[DD-PBE0 on HSE06 geometries] zinc blende gallium monoarsenide in #216, substitutional Mn on the Ga site (MnGa), charge -1, spin 5/2, about Td symmetry, nucleus: As with 4 Ga at 2.45 to 2.46 Å, 10.13 Å from the atom with the most spin, mean of 12 alike: eQV_zz/h at the ⁷⁵As nucleus = -3.22 MHz, spin-up minus spin-down electron count in the atom's Voronoi cell = 0.002 electrons